Relaxed structures from a DFT study of the ligand transfer F* + SiI4 → I* + SiFI3, which hands I to a top La atom (originally bonded to 9 F) on LaF3(0001)

They can include metastable forms and reference structures, such as a clean host or a free molecule. Learned potentials proposed many of the starting structures, and made any amorphous part.

A slab (F81I4La27Si), relaxed in r2SCAN+rVV10 with the first 24 atoms held:
113
Lattice="12.3864 0 0 6.1932 10.727 0 0 0 30" pbc="T T F"
F 9.851 0.834 6.003
F 6.738 0.966 6.004
F 1.99 1.778 6.003
F 3.66 4.408 6.004
F 12.938 4.535 6
F 8.18 5.353 6.004
F 9.845 7.982 6
F 6.738 8.114 6.003
F 14.376 8.937 6
F 10.323 3.577 6.57
F 16.513 7.152 6.57
F 10.322 10.725 6.57
F 0 0 7.025
F 6.193 3.575 7.03
F 12.386 7.151 7.018
La 8.314 2.275 7.205
La 4.007 2.389 7.205
La 12.455 2.486 7.204
La 14.505 5.848 7.205
La 10.198 5.968 7.205
La 6.259 6.062 7.205
La 8.312 9.424 7.204
La 16.392 9.543 7.204
La 12.455 9.638 7.205
F 8.257 0.001 8.015
F 2.066 3.575 8.014
F 8.256 7.151 8.015
F 2.279 0.902 8.414
F 5.834 1.149 8.413
F 10.466 1.522 8.414
F 8.474 4.478 8.412
F 12.031 4.729 8.408
F 4.271 5.099 8.415
F 14.661 8.056 8.407
F 5.835 8.302 8.411
F 10.465 8.67 8.407
F 8.1 2.149 9.608
F 12.672 2.37 9.606
F 4.002 2.637 9.609
F 14.293 5.725 9.603
F 6.475 5.942 9.606
F 10.198 6.211 9.606
F 8.102 9.298 9.606
F 12.665 9.516 9.606
F 16.388 9.787 9.605
F 4.128 0.002 10.367
F 10.323 3.573 10.363
F 4.128 7.151 10.366
La 6.184 1.15 10.843
La 2.109 1.212 10.843
La 10.284 1.221 10.845
La 12.378 4.722 10.835
La 4.094 4.795 10.844
La 8.302 4.782 10.84
La 6.185 8.299 10.835
La 10.286 8.373 10.834
La 14.492 8.359 10.832
F 0.001 0.002 10.924
F 6.193 3.577 10.927
F 12.386 7.15 10.925
F 2.064 3.577 11.285
F 8.256 7.153 11.278
F 14.449 10.725 11.284
F 4.22 2.108 12.069
F 12.101 2.444 12.063
F 8.454 2.606 12.067
F 10.417 5.673 12.061
F 5.903 6.02 12.063
F 14.644 6.174 12.054
F 16.605 9.266 12.059
F 12.097 9.592 12.063
F 8.453 9.761 12.063
F 10.179 8.042 13.247
F 10.201 0.905 13.274
F 6.525 1.218 13.254
F 1.88 1.458 13.278
F 3.985 4.477 13.279
F 12.709 4.793 13.264
F 8.072 5.053 13.257
F 6.512 8.38 13.261
F 14.256 8.586 13.254
F 10.312 3.573 13.684
F 16.517 7.157 13.66
F 10.33 10.723 13.686
La 4.09 2.267 14.49
La 8.362 2.404 14.487
La 12.303 2.483 14.468
La 10.275 5.848 14.465
La 14.564 5.996 14.456
La 6.113 6.056 14.466
La 16.486 9.419 14.463
La 8.375 9.561 14.464
La 12.315 9.613 14.465
F 0.004 0.005 14.748
F 6.191 3.587 14.71
F 12.384 7.146 14.74
F 8.247 7.158 15.039
F 14.463 10.711 15.001
F 14.449 3.583 15.058
F 2.576 0.824 15.697
F 5.697 0.935 15.656
F 10.388 1.795 15.702
F 8.739 4.448 15.671
F 11.831 4.515 15.683
F 4.158 5.422 15.691
F 14.935 8.012 15.669
F 5.652 8.09 15.679
F 10.366 8.89 15.66
I 4.535 3.299 18.011
I 8.241 1.844 18.119
I 11.334 10.087 18.652
Si 5.982 1.604 19.039
I 6.076 2.052 21.433

A slab (F81I4La27Si), relaxed in r2SCAN+rVV10 with the first 24 atoms held:
113
Lattice="12.3864 0 0 6.1932 10.727 0 0 0 30" pbc="T T F"
F 9.851 0.834 6.003
F 6.738 0.966 6.004
F 1.99 1.778 6.003
F 3.66 4.408 6.004
F 12.938 4.535 6
F 8.18 5.353 6.004
F 9.845 7.982 6
F 6.738 8.114 6.003
F 14.376 8.937 6
F 10.323 3.577 6.57
F 16.513 7.152 6.57
F 10.322 10.725 6.57
F 0 0 7.025
F 6.193 3.575 7.03
F 12.386 7.151 7.018
La 8.314 2.275 7.205
La 4.007 2.389 7.205
La 12.455 2.486 7.204
La 14.505 5.848 7.205
La 10.198 5.968 7.205
La 6.259 6.062 7.205
La 8.312 9.424 7.204
La 16.392 9.543 7.204
La 12.455 9.638 7.205
F 8.258 0.001 8.007
F 2.065 3.575 8.007
F 8.256 7.151 8.007
F 2.27 0.896 8.411
F 5.834 1.16 8.412
F 10.476 1.516 8.412
F 8.463 4.473 8.413
F 12.032 4.74 8.411
F 4.281 5.094 8.414
F 14.653 8.049 8.412
F 5.834 8.313 8.413
F 10.475 8.666 8.41
F 8.127 2.128 9.607
F 12.673 2.396 9.607
F 3.975 2.625 9.606
F 14.32 5.706 9.608
F 6.477 5.973 9.609
F 10.166 6.201 9.607
F 8.124 9.283 9.607
F 12.672 9.547 9.606
F 16.363 9.775 9.609
F 4.129 0 10.395
F 10.322 3.577 10.382
F 4.128 7.15 10.392
F 12.384 0.002 10.837
La 6.195 1.146 10.836
La 2.105 1.216 10.836
La 10.28 1.217 10.837
F 6.196 3.576 10.827
La 12.386 4.72 10.837
La 4.09 4.789 10.838
La 8.299 4.792 10.838
F 12.386 7.148 10.827
La 6.192 8.299 10.838
La 10.281 8.365 10.836
La 14.489 8.365 10.838
F 2.065 3.578 11.278
F 8.254 7.153 11.278
F 14.453 10.724 11.277
F 4.278 2.137 12.069
F 12.084 2.4 12.071
F 8.416 2.639 12.071
F 10.463 5.696 12.07
F 5.897 5.966 12.075
F 14.602 6.212 12.074
F 16.653 9.271 12.075
F 12.098 9.528 12.068
F 8.401 9.786 12.069
F 6.59 1.132 13.24
F 1.911 1.555 13.243
F 10.085 8.033 13.247
F 10.101 0.89 13.262
F 3.9 4.478 13.265
F 12.754 4.728 13.265
F 8.111 5.12 13.259
F 6.552 8.299 13.269
F 14.309 8.674 13.271
F 4.13 0.005 13.68
F 10.317 3.575 13.686
F 4.13 7.148 13.697
La 4.062 2.292 14.474
La 8.378 2.379 14.477
La 12.321 2.49 14.475
La 10.259 5.852 14.475
La 14.569 5.968 14.476
La 6.131 6.058 14.478
La 16.464 9.426 14.478
La 8.375 9.532 14.472
La 12.333 9.64 14.471
F 12.383 0 14.631
F 6.195 3.579 14.611
F 12.387 7.149 14.634
F 14.441 3.59 15.126
F 8.251 7.145 15.128
F 14.465 10.72 15.127
F 2.502 0.852 15.631
F 5.686 0.995 15.626
F 10.4 8.905 15.635
F 10.403 1.771 15.677
F 8.706 4.407 15.673
F 11.834 4.547 15.679
F 4.213 5.33 15.69
F 14.914 7.982 15.697
F 5.656 8.123 15.695
I 4.04 2.371 18.285
I 8.342 9.495 18.31
I 12.405 9.658 18.303
Si 4.134 0.028 19.01
I 4.139 0.046 21.449

A slab (F81I4La27Si), relaxed in r2SCAN+rVV10 with the first 24 atoms held:
113
Lattice="12.3864 0 0 6.1932 10.727 0 0 0 30" pbc="T T F"
F 9.851 0.834 6.003
F 6.738 0.966 6.004
F 1.99 1.778 6.003
F 3.66 4.408 6.004
F 12.938 4.535 6
F 8.18 5.353 6.004
F 9.845 7.982 6
F 6.738 8.114 6.003
F 14.376 8.937 6
F 10.323 3.577 6.57
F 16.513 7.152 6.57
F 10.322 10.725 6.57
F 0 0 7.025
F 6.193 3.575 7.03
F 12.386 7.151 7.018
La 8.314 2.275 7.205
La 4.007 2.389 7.205
La 12.455 2.486 7.204
La 14.505 5.848 7.205
La 10.198 5.968 7.205
La 6.259 6.062 7.205
La 8.312 9.424 7.204
La 16.392 9.543 7.204
La 12.455 9.638 7.205
F 8.257 0.002 8.007
F 2.066 3.574 8.007
F 8.256 7.15 8.007
F 2.268 0.897 8.414
F 5.834 1.16 8.414
F 10.475 1.518 8.415
F 8.466 4.472 8.415
F 12.032 4.741 8.411
F 4.28 5.096 8.414
F 14.652 8.049 8.409
F 5.834 8.312 8.413
F 10.476 8.662 8.41
F 8.123 2.133 9.611
F 12.674 2.401 9.61
F 3.977 2.627 9.609
F 14.319 5.707 9.608
F 6.479 5.967 9.608
F 10.169 6.199 9.611
F 8.127 9.276 9.607
F 12.672 9.547 9.609
F 16.357 9.777 9.606
F 10.324 3.575 10.394
F 4.129 7.153 10.396
F 10.32 10.726 10.382
F 0.003 0.001 10.821
La 6.19 1.143 10.839
La 2.105 1.216 10.839
La 10.283 1.213 10.839
F 6.192 3.573 10.846
La 12.387 4.724 10.838
La 4.088 4.792 10.838
La 8.297 4.787 10.839
F 12.384 7.154 10.831
La 6.196 8.296 10.837
La 10.28 8.367 10.836
La 14.491 8.368 10.835
F 8.257 0.004 11.28
F 14.45 3.576 11.282
F 8.259 7.146 11.281
F 4.262 2.114 12.072
F 12.095 2.387 12.075
F 8.419 2.632 12.076
F 10.462 5.699 12.078
F 5.905 5.963 12.069
F 14.591 6.207 12.07
F 16.664 9.294 12.068
F 12.086 9.549 12.073
F 8.412 9.787 12.07
F 6.575 8.297 13.25
F 14.302 8.712 13.24
F 10.11 0.907 13.273
F 6.556 1.161 13.267
F 1.914 1.525 13.268
F 3.905 4.457 13.251
F 12.751 4.715 13.267
F 8.112 5.091 13.273
F 10.093 8.041 13.261
F 10.326 3.58 13.696
F 16.508 7.153 13.678
F 10.324 10.721 13.685
La 4.072 2.27 14.476
La 8.379 2.398 14.478
La 12.321 2.482 14.477
La 10.268 5.857 14.48
La 14.564 5.95 14.474
La 6.133 6.062 14.471
La 16.451 9.437 14.471
La 8.381 9.534 14.475
La 12.33 9.639 14.477
F 0.001 0.001 14.641
F 12.383 7.15 14.617
F 6.194 3.573 14.653
F 8.255 0.019 15.123
F 2.061 3.561 15.124
F 8.264 7.148 15.125
F 4.2 5.332 15.64
F 14.874 8.007 15.627
F 5.665 8.127 15.636
F 2.532 0.823 15.681
F 5.645 0.964 15.682
F 10.401 1.776 15.697
F 8.724 4.413 15.7
F 11.86 4.558 15.691
F 10.409 8.908 15.673
I 14.518 5.905 18.297
I 6.195 6.062 18.308
I 16.412 9.501 18.297
Si 16.503 7.156 19.009
I 16.496 7.159 21.449

A slab (F80ILa27), relaxed in r2SCAN+rVV10 with the first 24 atoms held:
108
Lattice="12.3864 0 0 6.1932 10.727 0 0 0 30" pbc="T T F"
F 9.851 0.834 6.003
F 6.738 0.966 6.004
F 1.99 1.778 6.003
F 3.66 4.408 6.004
F 12.938 4.535 6
F 8.18 5.353 6.004
F 9.845 7.982 6
F 6.738 8.114 6.003
F 14.376 8.937 6
F 10.323 3.577 6.57
F 16.513 7.152 6.57
F 10.322 10.725 6.57
F 0 0 7.025
F 6.193 3.575 7.03
F 12.386 7.151 7.018
La 8.314 2.275 7.205
La 4.007 2.389 7.205
La 12.455 2.486 7.204
La 14.505 5.848 7.205
La 10.198 5.968 7.205
La 6.259 6.062 7.205
La 8.312 9.424 7.204
La 16.392 9.543 7.204
La 12.455 9.638 7.205
F 14.445 3.573 8.006
F 8.256 7.157 8.012
F 14.458 10.725 8.014
F 2.275 0.903 8.408
F 5.837 1.166 8.41
F 10.474 1.513 8.413
F 8.457 4.478 8.397
F 12.032 4.727 8.405
F 4.279 5.08 8.432
F 14.662 8.053 8.415
F 5.83 8.309 8.402
F 10.464 8.681 8.418
F 8.133 2.134 9.604
F 12.665 2.361 9.619
F 3.952 2.619 9.619
F 14.314 5.693 9.609
F 6.476 5.987 9.606
F 10.179 6.205 9.583
F 8.085 9.334 9.608
F 12.674 9.551 9.599
F 16.413 9.776 9.634
F 4.144 0.01 10.402
F 10.314 3.586 10.358
F 4.116 7.127 10.376
La 2.11 1.202 10.842
La 6.202 1.158 10.831
La 10.281 1.238 10.842
F 6.193 3.586 10.77
La 12.378 4.727 10.821
La 8.293 4.803 10.803
F 12.395 7.15 10.811
La 6.169 8.296 10.827
La 10.289 8.368 10.842
La 14.49 8.361 10.838
La 4.081 4.771 10.879
F 12.373 0.005 10.982
F 8.251 7.179 11.219
F 14.428 3.569 11.32
F 14.475 10.718 11.254
F 10.457 5.741 12.019
F 4.285 2.199 12.088
F 12.051 2.472 12.077
F 8.394 2.656 12.073
F 5.869 5.972 12.087
F 14.611 6.203 12.071
F 16.614 9.159 12.123
F 12.119 9.512 12.058
F 8.478 9.772 12.067
F 6.67 1.03 13.182
F 8.175 5.299 13.157
F 6.589 8.313 13.25
F 10.138 0.874 13.272
F 1.861 1.447 13.262
F 12.617 4.854 13.267
F 10.167 8.08 13.286
F 14.283 8.568 13.293
F 3.81 4.518 13.368
F 4.165 0.073 13.68
F 10.227 3.571 13.692
F 4.169 7.037 13.882
F 6.203 3.599 14.211
La 10.27 5.847 14.428
La 4.036 2.347 14.514
La 8.292 2.33 14.491
La 12.226 2.46 14.467
La 14.463 6 14.463
La 6.317 6.077 14.483
La 16.481 9.365 14.515
La 8.395 9.618 14.471
La 12.323 9.663 14.463
F 12.36 0.006 14.719
F 12.343 7.181 14.737
F 14.294 3.583 14.984
F 8.351 7.234 15.122
F 14.482 10.663 15.111
F 8.455 4.509 15.538
F 5.85 1.158 15.565
F 2.542 0.883 15.697
F 10.312 1.812 15.705
F 11.745 4.512 15.684
F 14.908 7.968 15.712
F 5.758 8.143 15.675
F 10.41 9.098 15.7
I 4.338 4.881 16.839

A slab (F81I4La27Si), relaxed in r2SCAN+rVV10 with the first 24 atoms held:
113
Lattice="12.3864 0 0 6.1932 10.727 0 0 0 30" pbc="T T F"
F 9.851 0.834 6.003
F 6.738 0.966 6.004
F 1.99 1.778 6.003
F 3.66 4.408 6.004
F 12.938 4.535 6
F 8.18 5.353 6.004
F 9.845 7.982 6
F 6.738 8.114 6.003
F 14.376 8.937 6
F 10.323 3.577 6.57
F 16.513 7.152 6.57
F 10.322 10.725 6.57
F 0 0 7.025
F 6.193 3.575 7.03
F 12.386 7.151 7.018
La 8.314 2.275 7.205
La 4.007 2.389 7.205
La 12.455 2.486 7.204
La 14.505 5.848 7.205
La 10.198 5.968 7.205
La 6.259 6.062 7.205
La 8.312 9.424 7.204
La 16.392 9.543 7.204
La 12.455 9.638 7.205
F 14.446 3.57 8.011
F 8.255 7.159 8.013
F 14.456 10.723 8.005
F 2.277 0.894 8.401
F 5.846 1.167 8.434
F 10.466 1.522 8.409
F 8.455 4.471 8.409
F 12.021 4.721 8.419
F 4.281 5.085 8.396
F 14.662 8.056 8.41
F 5.838 8.313 8.412
F 10.47 8.673 8.42
F 8.141 2.112 9.619
F 12.648 2.333 9.607
F 3.959 2.617 9.604
F 14.312 5.703 9.581
F 6.472 5.977 9.603
F 10.157 6.202 9.597
F 8.097 9.329 9.633
F 12.689 9.558 9.613
F 16.399 9.792 9.618
F 4.16 0 10.379
F 10.306 3.586 10.403
F 16.508 7.141 10.359
La 2.12 1.192 10.822
La 10.291 1.23 10.841
F 6.183 3.569 10.774
La 12.384 4.728 10.843
La 4.08 4.782 10.801
La 8.283 4.794 10.83
F 12.386 7.159 10.796
La 6.172 8.287 10.839
La 10.292 8.366 10.847
La 14.487 8.36 10.829
La 6.217 1.145 10.884
F 6.196 10.714 10.995
F 14.433 3.552 11.231
F 8.251 7.18 11.263
F 14.473 10.714 11.328
F 14.567 6.185 12.013
F 4.275 2.1 12.083
F 12.072 2.462 12.063
F 8.341 2.604 12.088
F 10.476 5.75 12.05
F 5.9 5.949 12.067
F 16.595 9.204 12.071
F 12.106 9.548 12.082
F 8.546 9.802 12.115
F 3.724 4.442 13.157
F 8.16 5.246 13.182
F 10.221 0.894 13.271
F 1.884 1.508 13.252
F 12.687 4.773 13.282
F 10.229 8.089 13.309
F 6.539 8.381 13.269
F 14.253 8.493 13.28
F 6.569 1.04 13.382
F 10.231 3.574 13.674
F 4.187 7.067 13.679
F 4.217 0.103 13.876
F 6.17 3.575 14.201
La 14.575 5.974 14.429
La 8.333 2.328 14.515
La 3.971 2.435 14.472
La 12.239 2.459 14.462
La 10.241 5.842 14.463
La 6.221 6.016 14.482
La 16.54 9.357 14.459
La 12.344 9.525 14.497
La 8.415 9.621 14.503
F 12.377 7.088 14.75
F 6.195 10.711 14.766
F 14.525 10.597 14.996
F 14.337 3.607 15.092
F 8.287 7.224 15.081
F 4.263 5.057 15.55
F 8.44 4.502 15.58
F 2.467 0.94 15.687
F 10.339 1.796 15.713
F 11.696 4.439 15.685
F 15.055 7.93 15.671
F 5.667 8.013 15.708
F 10.373 8.992 15.718
I 5.978 1.371 16.86
F 12.722 8.482 17.145
I 14.136 5.666 18.08
I 10.236 6.522 18.103
Si 12.479 7.428 18.318
I 12.747 8.627 20.392
